Compound  Space group  Case  Theory  Heat of formation [eV atom⁻¹]  experimental value
InAlNbTe₅  P2₁, No. 4  spin polarisation off  r²SCAN+rVV10  -0.47  -
MgFeVO4  Imma  -  r²SCAN+U  -2.33  -
Na₂Sr₉Ni₄O₁₈  P321, No. 150  -  r²SCAN  -2.21  -
MgNi₄Zn₃  I4/mmm, No. 139  -  r²SCAN  -0.21  -
TaNb₄Fe₄As₄  I4/m, No. 87  -  r²SCAN  -0.42  -
SrZr₂NbN₅  P2₁/c, No. 14  -  r²SCAN  -1.57  -
C15 LaRu₂  Fd3̄m, No. 227  -  r²SCAN  -0.10  -
SnVO₃F  C2/c, No. 15  -  r²SCAN+rVV10  -2.40  -
Y2Ge2VN5  P21  no spin  r²SCAN  -1.02  -
perovskite LaRhO₃  -  -  r²SCAN+rVV10  -2.45  -
Zn5N3  R-3  -  r²SCAN  0.05  -
Ga₃CrTe₆  P2₁/m, No. 11  -  r²SCAN+rVV10  -0.37  -
LiAlH₄  Pnma, No. 62  -  r²SCAN  -0.19  LiAlH4 (P21/c): formation enthalpy -116.3 kJ/mol (298.15 K)
Mn₂Fe₃Ga  P3̄m1, No. 164  -  r²SCAN  0.07  -
KAlSiAs₂  P6₃mc, No. 186  -  r²SCAN+rVV10  -0.46  -
ZnCo₂HfO₆  Pna2₁, No. 33  -  r²SCAN+U  -1.99  -
Cr₂InAs₃  Pmn2₁, No. 31  -  r²SCAN+rVV10  -0.30  -
ZrTa₂Zn  Pmma, No. 51  -  r²SCAN  -0.10  -
Co₄Sn  I4/m, No. 87  -  r²SCAN  0.16  -
LaSc₃InN₅  P1, No. 1  -  r²SCAN  -1.56  -
CuFeSc₂O₅  P6₃/mmc, No. 194  -  r²SCAN+U  -2.74  -
B₅O₃N₃  Pmmn, No. 59  -  r²SCAN  -1.88  -
ZrSnGe₂  Imma, No. 74  -  r²SCAN  -0.40  -
KRu₃Mo₂O₁₄  R3̄m, No. 166  -  r²SCAN+U  -1.50  -